{"compound": "CuInHfS3", "space_group": "Cmcm", "system": "temperature: 900, bands: hse06, carriers: electrons, doping: 19", "method": "r2SCAN's bands fitted to HSE06's (with spin-orbit coupling)", "input bandgap (HSE06+SOC) [eV]": 1.46}
{"compound": "AcAs", "space_group": "Fm-3m", "system": "temperature: 900, bands: hse06, carriers: electrons, doping: 19", "method": "r2SCAN's bands fitted to HSE06's (with spin-orbit coupling)", "input bandgap (HSE06+SOC) [eV]": 0.28}
{"compound": "RbZr2N3", "space_group": "P-3m1", "system": "temperature: 300, bands: hse06, carriers: electrons, doping: 19", "method": "r2SCAN's bands fitted to HSE06's (with spin-orbit coupling)", "input bandgap (HSE06+SOC) [eV]": 2.48}
{"compound": "wurtzite aluminium antimonide", "system": "temperature: 300, bands: hse06, carriers: holes, doping: 19", "method": "r2SCAN's bands fitted to HSE06's (with spin-orbit coupling)", "input bandgap (HSE06+SOC) [eV]": 1.39}
{"compound": "Ba3SnS", "space_group": "Pnma", "system": "temperature: 600, bands: hse06, carriers: holes, doping: 19", "method": "r2SCAN's bands fitted to HSE06's (with spin-orbit coupling)", "input bandgap (HSE06+SOC) [eV]": 1.04}
{"compound": "Ag2CuTaTe4", "space_group": "P-42m", "system": "temperature: 600, bands: hse06, carriers: holes, doping: 19", "method": "r2SCAN's bands fitted to HSE06's (with spin-orbit coupling)", "input bandgap (HSE06+SOC) [eV]": 1.76}
{"compound": "SrPb4Se5", "space_group": "I4/mmm", "system": "temperature: 600, bands: hse06, carriers: electrons, doping: 19", "method": "r2SCAN's bands fitted to HSE06's (with spin-orbit coupling)", "input bandgap (HSE06+SOC) [eV]": 0.55}
{"compound": "CdZn3Sb8", "space_group": "C2", "system": "temperature: 900, bands: hse06, carriers: electrons, doping: 19", "method": "r2SCAN's bands fitted to HSE06's (with spin-orbit coupling)", "input bandgap (HSE06+SOC) [eV]": 1.11}
{"compound": "Cs2ZnO2", "space_group": "Ibam", "system": "temperature: 900, bands: hse06, carriers: electrons, doping: 19", "method": "r2SCAN's bands fitted to HSE06's (with spin-orbit coupling)", "input bandgap (HSE06+SOC) [eV]": 3.60}
{"compound": "Be3N2", "space_group": "P63/mmc", "system": "temperature: 300, bands: hse06, carriers: electrons, doping: 19", "method": "r2SCAN's bands fitted to HSE06's (with spin-orbit coupling)", "input bandgap (HSE06+SOC) [eV]": 4.64}
{"compound": "Au6Sn7Si3P12", "space_group": "C2", "method": "r2SCAN's bands fitted to HSE06's (with spin-orbit coupling)", "input bandgap (HSE06+SOC) [eV]": 0.40}
{"compound": "stannite CuZn2GaSe4", "space_group": "I-42m", "method": "r2SCAN's bands fitted to HSE06's (with spin-orbit coupling)", "input bandgap (HSE06+SOC) [eV]": 1.73}
{"compound": "AgGaTeS", "space_group": "Cc", "system": "temperature: 900, bands: hse06, carriers: electrons, doping: 19", "method": "r2SCAN's bands fitted to HSE06's (with spin-orbit coupling)", "input bandgap (HSE06+SOC) [eV]": 1.53}
{"compound": "half-Heusler LuNiSb", "space_group": "F-43m", "method": "r2SCAN's bands fitted to HSE06's (with spin-orbit coupling)", "input bandgap (HSE06+SOC) [eV]": 0.31}
{"compound": "ordered SnTe0.2S0.8", "space_group": "Cmc2_1", "system": "temperature: 600, bands: hse06, carriers: holes, doping: 19", "method": "r2SCAN's bands fitted to HSE06's (with spin-orbit coupling)", "input bandgap (HSE06+SOC) [eV]": 0.98}
{"compound": "ZnTe2", "space_group": "Pa-3", "system": "temperature: 600, bands: hse06, carriers: electrons, doping: 19", "method": "r2SCAN's bands fitted to HSE06's (with spin-orbit coupling)", "input bandgap (HSE06+SOC) [eV]": 0.83}
{"compound": "Lu3Cu3Sb4", "space_group": "I-43d", "system": "temperature: 600, bands: hse06, carriers: holes, doping: 19", "method": "r2SCAN's bands fitted to HSE06's (with spin-orbit coupling)", "input bandgap (HSE06+SOC) [eV]": 0.60}
{"compound": "ordered Mg0.25Hg0.75Te", "space_group": "P-43m", "system": "temperature: 600, bands: hse06, carriers: holes, doping: 19", "method": "r2SCAN's bands fitted to HSE06's (with spin-orbit coupling)", "input bandgap (HSE06+SOC) [eV]": 0.48}
{"compound": "Ag2ZnIn2S5", "space_group": "Cm", "method": "r2SCAN's bands fitted to HSE06's (with spin-orbit coupling)", "input bandgap (HSE06+SOC) [eV]": 1.25}
{"compound": "Bi2GaAsTe6", "space_group": "R3", "system": "temperature: 900, bands: hse06, carriers: holes, doping: 19", "method": "r2SCAN's bands fitted to HSE06's (with spin-orbit coupling)", "input bandgap (HSE06+SOC) [eV]": 0.24}
{"compound": "zinc dihydride (ZnH2)", "space_group": "P4_2/mnm", "system": "temperature: 300, bands: hse06, carriers: electrons, doping: 19", "method": "r2SCAN's bands fitted to HSE06's (with spin-orbit coupling)", "input bandgap (HSE06+SOC) [eV]": 2.18}
{"compound": "BaLaThCu3Sb4", "space_group": "P1", "method": "r2SCAN's bands fitted to HSE06's (with spin-orbit coupling)", "input bandgap (HSE06+SOC) [eV]": 0.40}
{"compound": "stannite Ag2ZnSiSe4", "space_group": "I-42m", "system": "temperature: 600, bands: hse06, carriers: holes, doping: 19", "method": "r2SCAN's bands fitted to HSE06's (with spin-orbit coupling)", "input bandgap (HSE06+SOC) [eV]": 1.39}
{"compound": "CuAu3Ga3AlTe8", "space_group": "P-4", "system": "temperature: 600, bands: hse06, carriers: holes, doping: 19", "method": "r2SCAN's bands fitted to HSE06's (with spin-orbit coupling)", "input bandgap (HSE06+SOC) [eV]": 0.64}